First-principles data

reaction HCHO* → CH2* + O* on Ru(0001) precovered with 1.3 DMBD per nm², 1.59 nm² cell, dmbd: 2,3-dimethylbutadiene by RPBE//rev-vdW-DF2 -> activation barrier relative to the adsorbed reactant 0.87 eV, E_TS − E(separately adsorbed products) 1.97 eV
the reaction HCOOH* → HCO* + OH* on Mo(110) precovered with 2.3 acac per nm², 1.75 nm² cell, acac: acetylacetonate by RPBE//rev-vdW-DF2 (remark: the layer has a lower arrangement that the search missed; the reactant is unbound in this method, so this means little) -> activation barrier relative to the adsorbed reactant 0.70 eV
RuCl(CO)* dissociation to Ru(CO)* + Cl* on the RuAl(110) surface exposing both Al and Ru by RPBE//rev-vdW-DF2 (remark: the top lies below the separated reactants or products) -> activation barrier relative to the adsorbed reactant 0.45 eV
Al(N(CH3)2)_ads → Al_ads + N(CH3)2_ads on NiAl(100) (Al termination) by RPBE//rev-vdW-DF2 -> activation barrier relative to the adsorbed reactant 0.76 eV
detachment of the CH2CH2CHCHCH2CHCHCH ring from Pt(cyclo[CH2CH2CHCHCH2CHCHCH])* on Pt(111), with both the ring and Pt remaining adsorbed by r2SCAN+rVV10//rev-vdW-DF2 (remark: the same calculation in rev-vdW-DF2 missed its lab check; the saddle has no imaginary mode on a rigid slab; the barrier may be too low, as DFT didn't follow the whole path; the barrier may be far too high, as the path may not begin at the reactant's lowest pose; DFT didn't follow the whole path) -> activation barrier relative to the adsorbed reactant 1.27 eV
surface reaction TiF4_ads → TiF3_ads + F_ads on Ti5Si3(0001), Si/Ti termination by rev-vdW-DF2 (remark: this method missed its lab check; the program warned about an electronic state; the saddle has no imaginary mode on a rigid slab) -> activation barrier relative to the adsorbed reactant 0.01 eV
reaction iPr-amd* → CH3CH(CH3)NCCH3* + CH3CH(CH3)N* on Ni/Si-terminated NiSi(010) (axes b < a < c), iPr-amd: N,N'-diisopropylacetamidinate by rev-vdW-DF2 (remark: this method missed its lab check) -> activation barrier relative to the adsorbed reactant 0.80 eV
SiH3CH3* → SiH2CH3* + H* on the Si-terminated NiSi2(111) surface with 1.7 PF3/nm² preadsorbed, in-plane cell area 1.15 nm² by optB88-vdW//rev-vdW-DF2 (remark: the same calculation in rev-vdW-DF2 missed its lab check on clean surfaces' barriers) -> activation barrier relative to the adsorbed reactant 0.90 eV, TS energy vs. gas-phase reactant 0.48 eV, transition-state destabilization relative to the clean surface, both energies referenced to the gas (positive = less stable) 0.01 eV
AlH(CH3)2* → Al(CH3)2* + H* step on an Al3Sc(111) slab with Al/Sc termination and 2.5 acac per nm² already adsorbed, 2.03 nm² cell, acac: acetylacetonate by optB88-vdW//rev-vdW-DF2 (remark: the same calculation in rev-vdW-DF2 missed its lab check on clean surfaces' barriers; the layer rearranges into a higher form than its reference, and a lower one may exist) -> activation barrier relative to the adsorbed reactant 0.34 eV, E_TS − E(separately adsorbed products) 1.08 eV, TS energy vs. gas-phase reactant -1.10 eV
CH3CH* → CH3* + CH* on Rh(100) by rev-vdW-DF2 (remark: this method missed its lab check) -> activation barrier relative to the adsorbed reactant 0.94 eV
the reaction Ir(EtCp)(chd)* → Ir(chd)* + (EtCp)* on Ir(111) precovered with 5.6 CO per nm², 1.61 nm² cell, chd: 1,3-cyclohexadiene by rev-vdW-DF2 (remark: this method missed its lab check on clean surfaces' barriers; DFT didn't follow the whole path; the saddle is mainly another motion than the bond's breaking) -> activation barrier relative to the adsorbed reactant 0.56 eV
the reaction (Cp)* → cyclo[CCHCHCHCH]* + H* on Si-terminated PtSi(011) (axes b < a < c) precovered with 15.8 Si per nm², 1.58 nm² cell by rev-vdW-DF2 (remark: this method missed its lab check on clean surfaces' barriers; the surface itself rearranges; the layer rearranges into a higher form than its reference, and a lower one may exist; an adsorbed state may be short-lived; the search may have missed a lower arrangement of the layer) -> activation barrier relative to the adsorbed reactant 1.44 eV
reaction Ti(CH3)2Cp2* → Ti(CH2)(CH3)Cp2* + H* on Si-terminated C54-TiSi2(111) precovered with 13.2 H per nm², in-plane cell area 1.82 nm² by optB88-vdW//rev-vdW-DF2 (remark: the same calculation in rev-vdW-DF2 missed its lab check on clean surfaces' barriers; the surface itself rearranges; the layer rearranges into a lower form than its reference; the layer has a lower arrangement that the search missed; the barrier may be too high, as the path starts above the reactants' lowest state; counts from the reactant's rearranged layer; the top may be too high, as its layer is in a higher form than the reactant's; the search may have missed a lower arrangement of the layer; may include a further rebuilding of the surface; only an estimate, as no saddle converged) -> activation barrier relative to the adsorbed reactant 2.20 eV
MoO2Br2(ads) → MoO2Br(ads) + Br(ads) on Si-terminated Mo5Si3(110) by r2SCAN+rVV10//rev-vdW-DF2 (remark: the same calculation in rev-vdW-DF2 missed its lab check; the barrier may be too low, as DFT didn't follow the whole path; it probably has a faster way to split) -> activation barrier relative to the adsorbed reactant 0.62 eV, TS energy vs. gas-phase reactant -2.72 eV
step in which adsorbed cyclo[CH2CH2CH2CH2CH2CH2CHCH] gives up H to the Al/Cu-terminated η2-CuAl(001) surface (axes b < c < a), leaving cyclo[CH2CH2CH2CHCH2CH2CHCH]* by RPBE//rev-vdW-DF2 -> activation barrier relative to the adsorbed reactant 2.17 eV, TS energy vs. gas-phase reactant 1.88 eV
SiI2* dissociation to SiI* + I* over the hexagonal MoSi2(10-11) surface with Si termination by r2SCAN+rVV10//rev-vdW-DF2 (remark: the same calculation in rev-vdW-DF2 missed its lab check; the surface itself rearranges) -> activation barrier relative to the adsorbed reactant 0.16 eV
reaction Zr(CH3)2Cp2* → Zr(CH3)Cp2* + CH3* on Si-terminated ZrSi2(021) (axes c < a < b) by r2SCAN+rVV10//rev-vdW-DF2 (remark: the same calculation in rev-vdW-DF2 missed its lab check; the saddle is mainly another motion than the bond's breaking) -> activation barrier relative to the adsorbed reactant 0.54 eV, TS energy vs. gas-phase reactant -0.87 eV
dissociation of adsorbed Si3H8 into adsorbed SiH3SiHSiH3 and adsorbed H on Ni-terminated δ-Ni2Si(100), axes ordered b < a < c, at a CO precoverage of 5.7 nm⁻², in-plane cell area 1.05 nm² by rev-vdW-DF2 (remark: this method missed its lab check on clean surfaces' barriers; the layer rearranges into a higher form than its reference, and a lower one may exist; it may split as it lands) -> activation barrier relative to the adsorbed reactant 0.39 eV
CHOH* → CH* + OH* on the Sc/Si-terminated ScSi(010) surface (lattice parameters c < a < b) by r2SCAN+rVV10//rev-vdW-DF2 (remark: the same calculation in rev-vdW-DF2 missed its lab check) -> activation barrier relative to the adsorbed reactant 0.13 eV
the reaction CH3C(CH2)NH* → CH2C(CH2)NH* + H* on Hf/N-terminated HfN(100) by optB88-vdW//rev-vdW-DF2 (remark: the same calculation in rev-vdW-DF2 missed its lab check) -> activation barrier relative to the adsorbed reactant 1.12 eV
surface reaction SiClN(CH3)2* → N(CH3)2* + SiCl* on the Si termination of HfSi(210) indexed with b < c < a by r2SCAN+rVV10//rev-vdW-DF2 (remark: the same calculation in rev-vdW-DF2 missed its lab check) -> activation barrier relative to the adsorbed reactant 1.13 eV
Cl scission step SiCl2OC(CH3)(CHC(CH3)(O))* → SiClOC(CH3)(CHC(CH3)(O))* + Cl* on the Co/Si termination of CoSi2(110) by RPBE//rev-vdW-DF2 -> activation barrier relative to the adsorbed reactant 0.25 eV
the reaction Cu(P(CH3)3)(acac)* → Cu(P(CH3)3)* + acac* on Al-terminated θ-CuAl2(001) precovered with 10.9 Al per nm², 1.83 nm² cell, acac: acetylacetonate by optB88-vdW//rev-vdW-DF2 (remark: the same calculation in rev-vdW-DF2 missed its lab check on clean surfaces' barriers; the surface itself rearranges; an adsorbed state may be short-lived; it may split as it lands; the saddle has no imaginary mode on a rigid slab; an earlier saddle may be higher; the top lies below the separated reactants or products) -> activation barrier relative to the adsorbed reactant -0.06 eV
Al(CH3)Cl* dissociation to AlCl* + CH3* on Ni2Al3(10-11)-Al by r2SCAN+rVV10//rev-vdW-DF2 (remark: the same calculation in rev-vdW-DF2 missed its lab check; the barrier may be too low, as DFT didn't follow the whole path) -> activation barrier relative to the adsorbed reactant 0.35 eV